{"formula": "monoclinic hafnium dioxide", "sg": "P2₁/c, #14", "case": "(Sn_Hf–Mg_Hf) defect complex, charge -1, spin 1/2, about C1 symmetry, nucleus: O with 1 Hf at 2.17 Å, 1 Mg at 2.17 Å and 1 Sn at 2.21 Å, with the most spin", "xc": "DD-PBE0 on HSE06 geometries", "remark": "this charge is never the stable one", "¹⁷O Fermi contact term [MHz]": -41.8, "axial component of the ¹⁷O hyperfine tensor, (A∥ − A_iso)/2 [MHz]": -126, "¹⁷O NQCC [MHz]": -14.4, "Voronoi spin population of the atom [electrons]": 0.860}